With r2SCAN meta-GGA, we obtain for LiCo₃Ni₄Si₁₄ (space group #146) a G of 90 GPa and a Young's modulus of elasticity of 230 GPa.
With r2SCAN meta-GGA, we obtain for Sr8Zr3TiGe4O24 (space group Pm-3m) a G of 113 GPa and a Young's modulus of elasticity of 282 GPa.
Calculations on Y₄ZrIr₂ (space group #15) with r2SCAN meta-GGA yield a G of 24 GPa and a Young's modulus of elasticity of 65 GPa.
With r2SCAN+rVV10, we obtain for TeSe₂ (space group #5) a G of 13 GPa and a Young's modulus of elasticity of 34 GPa.
Calculations on Cs2TiMo3O12 (space group C2) with r2SCAN meta-GGA yield a G of 8 GPa and a Young's modulus of elasticity of 20 GPa.
Calculations on Ba₈AgP₅ (space group #17) with r2SCAN+rVV10 yield a G of 19 GPa and a Young's modulus of elasticity of 48 GPa.
With r2SCAN meta-GGA, we obtain for HgGe₅Si₂As₂ (space group #119) a G of 42 GPa and a Young's modulus of elasticity of 104 GPa.
With r2SCAN meta-GGA, we obtain for thorium disilicide (space group #191) a G of 50.4 GPa and a Young's modulus of elasticity of 132 GPa.
Calculations on CaIrSi (space group #62) with r2SCAN meta-GGA yield a G of 59 GPa and a Young's modulus of elasticity of 153 GPa.
With r2SCAN meta-GGA, we obtain for AgBeCdInPo₄ (space group #82) a G of 14 GPa and a Young's modulus of elasticity of 38 GPa.
Calculations on La₃Mg₂P₂S₂ (space group #166) with r2SCAN+rVV10 yield a G of 47 GPa and a Young's modulus of elasticity of 119 GPa.
Calculations on RbHgCd₂Te₃ (space group #136) with r2SCAN meta-GGA yield a G of 8 GPa and a Young's modulus of elasticity of 22 GPa.